orthorhombic VRu3Ir2(1 1 0) slab (Cmcm, orthorhombic) | r2SCAN | specific surface energy 2.99 J/m²
triclinic K2FeGeSi2O9 (P-1, triclinic) | r2SCAN+U | shear modulus 49 GPa | Young's modulus of elasticity 124 GPa
B1 RbF | r2SCAN | electronic part of the relative permittivity at the r²SCAN level 2.06 [experiment: electronic permittivity = 1.9 (NaCl type, infrared reflectivity oscillator fit)]
monoclinic Sc4Hf7N12 (C2/m, monoclinic) | r2SCAN | atomic volume 11.9 A^3/atom
rhombohedral Li3Ca3Pr3Mg17Zn3 (R3m, rhombohedral) | r2SCAN | volumetric mass density 2.77 g/cc | ΔE vs. competing phases 38 meV per atom | density of states at the Fermi level 0.55 per eV per atom
CsSbO2 (C2/c), Ge on Sb's site | r2SCAN+rVV10, against HSE06's band edges | defect acceptor level above the valence band edge 2.12 eV | deepest defect energy level (above the VBM or below the CBM, whichever is closer) 1.34 eV
rhombohedral La3Ir4 (R-3, rhombohedral) | r2SCAN | volumetric mass density 12.21 g/cc | ΔE vs. competing phases 245 meV per atom | cohesive energy 6.29 eV per atom | density of states at the Fermi level 0.75 per eV per atom
orthorhombic SiC (Pmc21, orthorhombic), ion: Cu, by: interstitial, directions: 1 | r2SCAN (on a learned potential's structures, which DFT didn't relax again where its forces were small, with any size correction from that potential's own relaxations) | lowest energy barrier for long-range migration of interstitial Cu 2.74 eV
orthorhombic Hf3RuSi3 (Cmcm, orthorhombic) | r2SCAN | net magnetization 0.00 μB per atom
tetragonal Ta2W3Mo2As2 (I4/mmm, tetragonal) | r2SCAN+rVV10 | net magnetization 0.00 μB per atom
monoclinic Zr2GeSeS4 (P21/m, monoclinic) | r2SCAN | volumetric mass density 3.74 g/cc | ΔE vs. competing phases 18 meV per atom | cohesive energy 5.07 eV per atom
tetragonal Ca4LaRu2ICl (I4/mcm, tetragonal) | PBEsol | E_form -0.62 eV per atom
trigonal MgAl2Te2S2 (P-3m1, trigonal) | HSE06 | calculated bandgap energy 3.08 eV
In7AlAs8 (P213) | the study of doping limits (r2SCAN+rVV10, against HSE06's band edges) | p-type Fermi-level pinning energy above the valence-band maximum -0.43 eV | n-type dopability limit below the conduction-band minimum (CBM) -0.98 eV
hexagonal CrVN2 (P63/mmc, hexagonal) | r2SCAN | E_form -1.04 eV per atom
rhombohedral CoCrO3 (R3c, rhombohedral) | HSE06 | calculated bandgap energy 2.87 eV
tetragonal Ca3Al2Te2O12(1 1 0) slab (I41/acd, tetragonal) | r2SCAN (remark: perhaps lowered by a distortion) | specific surface energy 1.18 J/m²
monoclinic Ba7BiCu4Ir4O24 (Pc, monoclinic) | r2SCAN+U | shear modulus 53 GPa | Young's modulus of elasticity 138 GPa
rhombohedral K4BeP2 (R-3m, rhombohedral), substitutional Si impurity at the P site (SiP) | the study of a defect (r2SCAN, against HSE06's band edges, with one trapped carrier's self-interaction removed) | E_form (mid-gap Fermi level, growth conditions favoring the defect) 0.96 eV
triclinic Ag16Al15ReTe8S24 (P1, triclinic), ISPIN = 1 | r2SCANh | calculated bandgap energy 1.41 eV
orthorhombic FeVO4 (Cmcm, orthorhombic) | r2SCAN+U | relative volume change on filling with lithium 7.7 % | average Li insertion potential vs. Li metal 3.03 V | energy above competing phases after full Li insertion 12 meV per atom | moles of Li atoms taken up per mole of host formula units 1 | average binding energy per Li atom in the voids 3.03 eV
orthorhombic Al2SnSe4 (Cccm, orthorhombic) | PBEsol | calculated direct band gap 1.64 eV
tetragonal CaAgBi2 (P4/nmm, tetragonal), neutral Ag vacancy (VAg) | r2SCAN+rVV10 | change in total supercell magnetisation on introducing a vacancy 0.00 μ_B
monoclinic TlGaO3 (C2/m, monoclinic) | HSE06 | E_form -1.24 eV per atom
monoclinic Ba3SrBi2RhIrO10 (C2, monoclinic) | r2SCAN | volumetric mass density 7.93 g/cc | ΔE vs. competing phases 81 meV per atom | cohesive energy 4.89 eV per atom
Pt3CuAg2 (P-3m1) | r2SCAN | atomic volume 15.2 A^3/atom
monoclinic Hf2Ti2N3 (C2/m, monoclinic), He interstitial (He_i) | r2SCAN (remark: in a cell of 14 atoms) | He binding energy (one added atom) -3.19 eV | ΔV_rel(He_i) 5.4 Å3
La3TaSe3S4 (P63), (10-10) surface | r2SCAN | ionization potential 5.51 eV
monoclinic CuCo2O3(OH) (P21/m, monoclinic) | r2SCAN | volumetric mass density 5.84 g/cc | ΔE vs. competing phases -2 meV per atom | cohesive energy 4.56 eV per atom
PbMg2O4 (P21/c) | r2SCAN | calculated direct band gap 1.56 eV
triclinic CsK3Sn2Cl8 (P1, triclinic) | HSE06 | calculated direct band gap 4.82 eV | calculated E_g^SOC 4.69 eV
monoclinic K3NaFe2O8 (C2/c, monoclinic) | HSE06 | calculated bandgap energy 3.45 eV